Relaxed structures from a DFT study of Hf on In's site next to N on O's site in In2O3 (Ia-3)

They can include metastable forms, forms that only their symmetry keeps from distorting, and reference structures, such as a clean host or a free molecule. Many lattices were held, and may come from another functional. Learned potentials proposed many of the starting structures, and made any amorphous part.

A supercell with the defect (1 Hf, 31 In, 1 N and 47 O atoms), relaxed in r2SCAN:
80
Lattice="0 10.157 0 0 0 -10.157 -10.157 0 0" pbc="T T T"
In -0.002 5.076 -10.155
In -7.623 2.881 -10.146
O -6.485 1.341 -9.185
O -3.655 3.714 -9.188
O -8.73 6.407 -9.187
O -1.475 8.871 -9.134
O -0.999 1.387 -8.855
O -9.212 3.634 -8.802
O -4.114 6.498 -8.817
O -6.05 8.731 -8.815
O -3.708 0.916 -8.683
O -6.427 4.109 -8.732
O -1.348 6.071 -8.749
O -8.828 9.179 -8.738
In -5.075 2.544 -7.955
In -10.147 7.599 -7.96
Hf -2.187 0.018 -7.59
In -7.971 5.062 -7.605
In -2.885 5.09 -7.613
In -7.269 10.154 -7.615
In -0.034 2.53 -7.25
In -5.091 7.61 -7.274
O -3.715 9.236 -6.554
O -8.779 0.957 -6.502
O -1.339 4.18 -6.506
O -6.427 6.043 -6.501
O -1.026 8.703 -6.468
O -6.022 1.423 -6.418
O -4.12 3.678 -6.426
O -9.184 6.509 -6.413
N -1.481 1.304 -6.129
O -8.731 3.736 -6.038
O -3.671 6.452 -6.047
O -6.481 8.811 -6.042
In -5.078 0.006 -5.071
In -0.049 0.054 -5.077
In -7.615 2.19 -5.082
In -2.526 2.846 -5.103
In -5.079 5.076 -5.076
In 0.001 5.078 -5.074
In -7.622 7.282 -5.075
In -2.54 7.951 -5.065
O -3.685 1.335 -4.07
O -6.504 3.736 -4.107
O -1.426 6.416 -4.107
O -8.761 8.832 -4.135
O -4.116 8.723 -3.753
O -6.425 0.964 -3.65
O -9.177 1.436 -3.725
O -0.964 3.66 -3.732
O -3.729 4.099 -3.667
O -6.048 6.503 -3.737
O -1.354 9.173 -3.652
O -8.814 6.052 -3.648
In -5.081 2.539 -2.878
In -0.003 7.618 -2.893
In -7.97 10.155 -2.551
In -7.274 5.075 -2.539
In -2.195 5.073 -2.547
In -2.89 10.156 -2.544
In -10.15 2.548 -2.199
In -5.081 7.612 -2.196
O -1.338 0.965 -1.449
O -8.812 4.113 -1.413
O -3.738 6.04 -1.426
O -6.424 9.185 -1.427
O -4.114 1.422 -1.31
O -6.047 3.649 -1.337
O -0.969 6.514 -1.337
O -9.194 8.728 -1.344
O -8.727 1.339 -0.962
O -1.423 3.742 -0.966
O -6.502 6.416 -0.965
O -3.654 8.813 -0.969
In -2.535 2.197 -0.021
In -5.079 5.07 0
In -2.54 7.277 -0.002
In -7.622 7.955 -0.003
In -10.153 10.156 -0.021
In -5.085 10.153 0.001

A supercell with the defect (1 Hf, 31 In, 1 N and 47 O atoms), relaxed in HSE06:
80
Lattice="0 10.157 0 0 0 -10.157 -10.157 0 0" pbc="T T T"
In -0.003 5.075 -10.155
In -7.623 2.877 -10.144
O -6.48 1.339 -9.178
O -3.656 3.714 -9.183
O -8.731 6.404 -9.181
O -1.474 8.87 -9.133
O -1.005 1.383 -8.857
O -9.208 3.633 -8.801
O -1.347 6.076 -8.753
O -4.11 6.495 -8.818
O -6.056 8.73 -8.816
O -3.707 0.918 -8.679
O -6.426 4.102 -8.732
O -8.829 9.173 -8.74
In -5.073 2.544 -7.95
In -10.147 7.597 -7.959
Hf -2.186 0.018 -7.588
In -7.968 5.061 -7.604
In -2.884 5.092 -7.613
In -7.27 10.154 -7.615
In -5.092 7.609 -7.276
In -0.034 2.53 -7.248
O -3.715 9.234 -6.555
O -8.775 0.963 -6.5
O -1.338 4.184 -6.505
O -6.426 6.048 -6.499
O -1.029 8.7 -6.468
O -6.026 1.423 -6.415
O -4.114 3.683 -6.426
O -9.177 6.51 -6.413
N -1.475 1.306 -6.13
O -3.675 6.454 -6.053
O -8.732 3.738 -6.042
O -6.479 8.813 -6.048
In -5.078 0.007 -5.071
In -0.049 0.058 -5.075
In -7.614 2.192 -5.081
In -2.525 2.845 -5.105
In -5.08 5.077 -5.075
In 0 5.081 -5.074
In -7.623 7.286 -5.075
In -2.54 7.949 -5.066
O -3.689 1.334 -4.065
O -6.504 3.737 -4.1
O -1.427 6.417 -4.1
O -8.764 8.833 -4.128
O -4.112 8.723 -3.755
O -9.171 1.437 -3.725
O -0.969 3.664 -3.733
O -3.731 4.094 -3.67
O -6.056 6.502 -3.737
O -1.354 9.168 -3.655
O -6.425 0.969 -3.65
O -8.816 6.059 -3.648
In -5.081 2.538 -2.876
In -0.005 7.619 -2.89
In -7.967 10.156 -2.55
In -7.278 5.074 -2.539
In -2.199 5.073 -2.548
In -2.887 10.155 -2.545
In -10.151 2.549 -2.203
In -5.082 7.611 -2.2
O -1.336 0.971 -1.451
O -8.814 4.107 -1.41
O -3.741 6.045 -1.425
O -6.423 9.177 -1.427
O -4.108 1.419 -1.307
O -6.053 3.648 -1.336
O -0.976 6.512 -1.337
O -9.189 8.729 -1.344
O -8.727 1.338 -0.967
O -1.423 3.743 -0.973
O -6.503 6.414 -0.971
O -3.655 8.813 -0.976
In -10.153 0 -0.022
In -2.534 2.198 -0.021
In -5.08 5.068 0
In -2.541 7.277 -0.004
In -7.622 7.952 -0.003
In -5.084 10.15 0.001

A supercell with the defect (1 Hf, 31 In, 1 N and 47 O atoms), relaxed in PBEsol:
80
Lattice="0 10.157 0 0 0 -10.157 -10.157 0 0" pbc="T T T"
In -0.002 5.076 -10.154
In -7.623 2.881 -10.144
O -6.484 1.342 -9.181
O -3.655 3.713 -9.185
O -8.73 6.407 -9.184
O -1.477 8.874 -9.13
O -1.004 1.385 -8.851
O -9.21 3.635 -8.8
O -1.347 6.075 -8.752
O -4.111 6.496 -8.817
O -6.053 8.732 -8.815
O -3.709 0.912 -8.681
O -6.426 4.105 -8.733
O -8.829 9.177 -8.741
In -5.072 2.543 -7.955
In -10.146 7.598 -7.96
Hf -2.187 0.014 -7.592
In -7.97 5.061 -7.603
In -2.885 5.092 -7.613
In -7.269 10.154 -7.615
In -5.092 7.61 -7.273
In -0.035 2.53 -7.248
O -3.716 9.239 -6.554
O -8.781 0.959 -6.501
O -1.338 4.182 -6.504
O -6.426 6.045 -6.498
O -1.029 8.701 -6.468
O -6.024 1.421 -6.418
O -4.115 3.681 -6.427
O -9.179 6.506 -6.413
N -1.479 1.305 -6.129
O -8.732 3.735 -6.039
O -3.674 6.454 -6.05
O -6.481 8.811 -6.045
In -5.078 0.006 -5.071
In -0.052 0.056 -5.077
In -7.614 2.189 -5.082
In -2.524 2.846 -5.105
In -10.156 5.079 -5.074
In -5.079 5.076 -5.076
In -7.622 7.283 -5.075
In -2.541 7.951 -5.065
O -3.687 1.336 -4.069
O -6.503 3.736 -4.104
O -1.425 6.417 -4.104
O -8.767 8.832 -4.134
O -4.115 8.724 -3.752
O -6.425 0.966 -3.652
O -9.174 1.435 -3.726
O -0.966 3.663 -3.733
O -3.728 4.096 -3.672
O -6.051 6.501 -3.736
O -1.355 9.171 -3.655
O -8.813 6.056 -3.649
In -5.081 2.539 -2.879
In -0.004 7.619 -2.894
In -7.971 10.155 -2.552
In -2.89 -0.001 -2.544
In -7.273 5.075 -2.539
In -2.195 5.072 -2.547
In -10.149 2.549 -2.2
In -5.081 7.612 -2.195
O -1.338 0.967 -1.449
O -8.811 4.111 -1.41
O -3.738 6.042 -1.424
O -6.425 9.181 -1.426
O -4.111 1.419 -1.31
O -6.049 3.65 -1.337
O -0.972 6.512 -1.338
O -9.192 8.73 -1.345
O -8.728 1.34 -0.965
O -1.421 3.742 -0.97
O -6.5 6.416 -0.967
O -3.656 8.813 -0.972
In -10.153 0 -0.021
In -2.533 2.195 -0.021
In -5.078 5.069 0
In -2.539 7.278 -0.003
In -7.622 7.955 -0.004
In -5.086 10.153 0.001

A supercell with the defect (1 Hf, 31 In, 1 N and 47 O atoms), relaxed in RPBE:
80
Lattice="0 10.157 0 0 0 -10.157 -10.157 0 0" pbc="T T T"
In -0.001 5.076 -10.153
In -7.624 2.882 -10.143
O -6.495 1.336 -9.185
O -3.643 3.72 -9.188
O -8.718 6.401 -9.187
O -1.485 8.877 -9.137
O -0.998 1.396 -8.856
O -9.215 3.624 -8.806
O -4.115 6.509 -8.823
O -6.049 8.721 -8.822
O -3.715 0.912 -8.674
O -6.42 4.11 -8.721
O -1.342 6.069 -8.741
O -8.834 9.182 -8.73
In -5.072 2.543 -7.956
In -10.145 7.598 -7.96
Hf -2.187 0.016 -7.591
In -7.972 5.06 -7.603
In -2.886 5.092 -7.613
In -7.269 10.153 -7.616
In -5.092 7.609 -7.273
In -0.037 2.528 -7.247
O -3.723 9.237 -6.566
O -8.788 0.955 -6.512
O -1.33 4.185 -6.515
O -6.421 6.04 -6.508
O -1.024 8.694 -6.462
O -6.02 1.431 -6.413
O -4.118 3.669 -6.42
O -9.184 6.517 -6.406
N -1.491 1.3 -6.126
O -8.722 3.739 -6.034
O -3.663 6.446 -6.046
O -6.492 8.817 -6.041
In -5.077 0.005 -5.072
In -0.055 0.058 -5.078
In -7.613 2.187 -5.083
In -2.523 2.847 -5.105
In -10.153 5.077 -5.071
In -5.078 5.076 -5.075
In -7.622 7.282 -5.074
In -2.54 7.952 -5.065
O -3.675 1.332 -4.075
O -6.514 3.741 -4.109
O -1.435 6.41 -4.109
O -8.757 8.839 -4.141
O -4.119 8.713 -3.758
O -9.178 1.446 -3.732
O -0.963 3.65 -3.738
O -3.733 4.101 -3.66
O -6.046 6.513 -3.741
O -6.418 0.961 -3.641
O -8.817 6.051 -3.637
O -1.35 9.175 -3.643
In -5.08 2.54 -2.881
In -0.003 7.618 -2.897
In -7.973 10.154 -2.554
In -2.892 -0.001 -2.544
In -7.271 5.074 -2.538
In -2.193 5.073 -2.547
In -10.149 2.548 -2.197
In -5.081 7.612 -2.193
O -1.332 0.963 -1.459
O -8.817 4.116 -1.42
O -3.743 6.039 -1.435
O -6.42 9.186 -1.438
O -4.117 1.431 -1.306
O -6.045 3.638 -1.33
O -0.966 6.523 -1.332
O -9.196 8.717 -1.34
O -8.716 1.332 -0.961
O -1.432 3.748 -0.965
O -6.511 6.41 -0.962
O -3.645 8.82 -0.967
In -2.533 2.195 -0.021
In -5.078 5.069 0.001
In -2.537 7.277 -0.003
In -7.622 7.956 -0.004
In -10.154 10.155 -0.022
In -5.087 10.153 -0.001
